Bi solute at the bcc Mo Σ5 (001) twist grain boundary, substituting for Mo 1.7 Å from the boundary plane, one solute atom per 0.99 nm²; r2SCAN meta-GGA (remark: this method missed its lab check); segregation energy from a substitutional site in bulk Mo (negative if bound) -1.15 eV